Computed values

Zr2NbB4 in Immm, no. 71 by PBEsol => reflectance (589 nm) 52.88 %, refractive index at a wavelength of 589 nm 3.393, optical extinction coefficient at a wavelength of 589 nm 3.083, refractive index at a wavelength of 193 nm 2.149, optical extinction coefficient at a wavelength of 193 nm 2.210
MgAg2F8 in I422 by PBEsol (remark: doubtful: two programs disagree under PBEsol) => reflectance (589 nm) 15.06 %, optical extinction coefficient at a wavelength of 589 nm 0.450
ZrPdGe2 in P4/nmm, no. 129, on the lattice of ZrCoGe2 by PBEsol => reflectance (589 nm) 64.14 %, refractive index at a wavelength of 589 nm 2.989, optical extinction coefficient at a wavelength of 589 nm 4.175, refractive index at a wavelength of 193 nm 1.637, optical extinction coefficient at a wavelength of 193 nm 2.228
CaMoO3 in I4/mcm, no. 140, on the lattice of SrMoO3 by PBEsol => reflectance (589 nm) 49.25 %, refractive index at a wavelength of 589 nm 0.340, optical extinction coefficient at a wavelength of 589 nm 0.940, refractive index at a wavelength of 193 nm 2.343, optical extinction coefficient at a wavelength of 193 nm 0.964
titanium(II) selenide (TiSe) in Pnma, no. 62, -2.4% biaxial strain in the (001) plane by PBEsol => reflectance (589 nm) 47.95 %, refractive index at a wavelength of 589 nm 2.842, optical extinction coefficient at a wavelength of 589 nm 2.661, refractive index at a wavelength of 193 nm 2.140, optical extinction coefficient at a wavelength of 193 nm 2.451
AuAg2Te2 in C2/m, no. 12 by WC => reflectance (589 nm) 54.50 %, refractive index at a wavelength of 589 nm 2.650, optical extinction coefficient at a wavelength of 589 nm 3.158, refractive index at a wavelength of 193 nm 1.166, optical extinction coefficient at a wavelength of 193 nm 1.795
BaMg2Ag4 in I4/mmm, no. 139 by PBEsol => reflectance (589 nm) 70.34 %, refractive index at a wavelength of 589 nm 1.377, optical extinction coefficient at a wavelength of 589 nm 3.594, optical extinction coefficient at a wavelength of 193 nm 1.339
Nb4GaC2P in P-6m2, no. 187 by r2SCAN => reflectance (589 nm) 48.41 %, refractive index at a wavelength of 589 nm 3.694, optical extinction coefficient at a wavelength of 589 nm 2.571, refractive index at a wavelength of 193 nm 2.255, optical extinction coefficient at a wavelength of 193 nm 2.408
Ag4Mg5Tl in P4/mmm, no. 123, +4.5% biaxial strain in the (001) plane by r2SCAN => reflectance (589 nm) 84.04 %, refractive index at a wavelength of 193 nm 0.544, optical extinction coefficient at a wavelength of 193 nm 1.395
Ga2AlB2N5 in Imm2, no. 44 by HSE06+BSE => reflectance (589 nm) 15.79 %, refractive index at a wavelength of 589 nm 2.319
Ta2WS2Se4 in P3m1, no. 156 by OFR2 => reflectance (589 nm) 31.21 %, refractive index at a wavelength of 589 nm 3.471, optical extinction coefficient at a wavelength of 589 nm 0.442, refractive index at a wavelength of 193 nm 2.027, optical extinction coefficient at a wavelength of 193 nm 2.193
NbAg3 in P4/nmm, no. 129, -1.5% uniaxial strain along [001] by WC => reflectance (589 nm) 68.27 %, refractive index at a wavelength of 589 nm 2.055, optical extinction coefficient at a wavelength of 589 nm 4.072, refractive index at a wavelength of 193 nm 0.971, optical extinction coefficient at a wavelength of 193 nm 1.687
TaRu in P4/mmm by LDA => reflectance (589 nm) 50.81 %, refractive index at a wavelength of 589 nm 3.858, optical extinction coefficient at a wavelength of 589 nm 2.788, refractive index at a wavelength of 193 nm 1.331, optical extinction coefficient at a wavelength of 193 nm 3.003
CaCuTe2 in P4/mmm, no. 123 by r2SCAN => reflectance (589 nm) 21.54 %, refractive index at a wavelength of 589 nm 2.251, optical extinction coefficient at a wavelength of 589 nm 0.952, refractive index at a wavelength of 193 nm 1.992, optical extinction coefficient at a wavelength of 193 nm 1.926
In3Ga5As7Sb in Pm by r2SCAN => reflectance (589 nm) 38.86 %, refractive index at a wavelength of 589 nm 4.081, refractive index at a wavelength of 193 nm 1.215, optical extinction coefficient at a wavelength of 193 nm 2.494
simple cubic arsenic by mTASK (remark: doubtful: the k-mesh, or the interpolation on it, may be too coarse) => reflectance (589 nm) 91.09 %, refractive index at a wavelength of 589 nm 1.294, optical extinction coefficient at a wavelength of 589 nm 7.271, refractive index at a wavelength of 193 nm 0.148, optical extinction coefficient at a wavelength of 193 nm 1.786 [experimental value: As (R-3m): refractive index 3.54 (at 589 nm)]
CuGeIn2O5 in P3m1, no. 156 by rev-vdW-DF2 => reflectance (589 nm) 19.67 %, refractive index at a wavelength of 589 nm 2.244, optical extinction coefficient at a wavelength of 589 nm 0.806, refractive index at a wavelength of 193 nm 1.880, optical extinction coefficient at a wavelength of 193 nm 1.357
WPb3S4Se4 in R3m, on the lattice of WSn3S4Se4 by PBEsol => reflectance (589 nm) 39.12 %, refractive index at a wavelength of 589 nm 2.249, optical extinction coefficient at a wavelength of 589 nm 2.055, refractive index at a wavelength of 193 nm 1.451, optical extinction coefficient at a wavelength of 193 nm 2.236
MnP-type ruthenium monophosphide, at 4 GPa by r2SCAN => reflectance (589 nm) 44.90 %, refractive index at a wavelength of 589 nm 4.006, optical extinction coefficient at a wavelength of 589 nm 2.005, refractive index at a wavelength of 193 nm 2.672, optical extinction coefficient at a wavelength of 193 nm 2.564
Au6InSn in P-6m2, no. 187 by mTASK => reflectance (589 nm) 73.92 %, refractive index at a wavelength of 589 nm 1.595, optical extinction coefficient at a wavelength of 589 nm 4.211, refractive index at a wavelength of 193 nm 1.353, optical extinction coefficient at a wavelength of 193 nm 1.690
D022 vanadium trialuminide in I4/mmm, no. 139, +3.6% shear strain between [100] and [001] by r²SCAN-L => reflectance (589 nm) 55.79 %, refractive index at a wavelength of 589 nm 5.292, optical extinction coefficient at a wavelength of 589 nm 2.879, refractive index at a wavelength of 193 nm 0.945, optical extinction coefficient at a wavelength of 193 nm 3.131
Nb7Si in I4/mmm, no. 139 by PBEsol => reflectance (589 nm) 62.00 %, refractive index at a wavelength of 589 nm 2.699, optical extinction coefficient at a wavelength of 589 nm 3.838, refractive index at a wavelength of 193 nm 1.028, optical extinction coefficient at a wavelength of 193 nm 2.754
In3GaAs3P in P4/mmm by BEEF-vdW => reflectance (589 nm) 66.53 %, refractive index at a wavelength of 589 nm 4.082, optical extinction coefficient at a wavelength of 589 nm 4.791, refractive index at a wavelength of 193 nm 1.285, optical extinction coefficient at a wavelength of 193 nm 1.913
Ti4RuAu in P4/mmm, +2.4% uniaxial strain along [001] by r2SCAN => reflectance (589 nm) 59.91 %, refractive index at a wavelength of 589 nm 3.829, optical extinction coefficient at a wavelength of 589 nm 3.858, refractive index at a wavelength of 193 nm 1.195, optical extinction coefficient at a wavelength of 193 nm 2.438
MgVO3 in Cmcm, no. 63, -3% biaxial strain in the (010) plane by rSCAN => reflectance (589 nm) 16.07 %, refractive index at a wavelength of 589 nm 2.314, optical extinction coefficient at a wavelength of 589 nm 0.214, refractive index at a wavelength of 193 nm 1.919, optical extinction coefficient at a wavelength of 193 nm 0.964
Nb4W5Ta in P4/mmm, no. 123 by r2SCAN => reflectance (589 nm) 54.31 %, refractive index at a wavelength of 193 nm 1.094, optical extinction coefficient at a wavelength of 193 nm 3.420
CaNiF6 in R-3, no. 148, +3.6% biaxial strain in the (11-20) plane by PBEsol (remark: doubtful: two programs disagree under PBEsol) => reflectance (589 nm) 11.26 %, refractive index at a wavelength of 589 nm 2.003
MgPt5Sn in P4/mmm by LAK => reflectance (589 nm) 60.81 %, refractive index at a wavelength of 589 nm 3.208, optical extinction coefficient at a wavelength of 589 nm 3.878, refractive index at a wavelength of 193 nm 1.372, optical extinction coefficient at a wavelength of 193 nm 1.715
Mn7Ru in I4/mmm, no. 139 by r2SCAN (remark: not the ground state; doubtful) => reflectance (589 nm) 66.79 %, refractive index at a wavelength of 589 nm 3.492, optical extinction coefficient at a wavelength of 589 nm 4.678, refractive index at a wavelength of 193 nm 0.786, optical extinction coefficient at a wavelength of 193 nm 2.455
K2LiAgBr2Cl2 in Pmm2, no. 25 by r2SCAN => reflectance (589 nm) 7.937 %, refractive index at a wavelength of 589 nm 1.784, optical extinction coefficient at a wavelength of 589 nm 0.000, refractive index at a wavelength of 193 nm 2.216, optical extinction coefficient at a wavelength of 193 nm 0.377
ScMnNS in P4/mmm, no. 123 by r2SCAN => reflectance (589 nm) 23.81 %, refractive index at a wavelength of 589 nm 2.714, optical extinction coefficient at a wavelength of 589 nm 0.674, refractive index at a wavelength of 193 nm 2.006, optical extinction coefficient at a wavelength of 193 nm 1.810
ScInSe2O8 in P-3m1, no. 164 by HSE06+BSE => reflectance (589 nm) 11.81 %, refractive index at a wavelength of 589 nm 2.047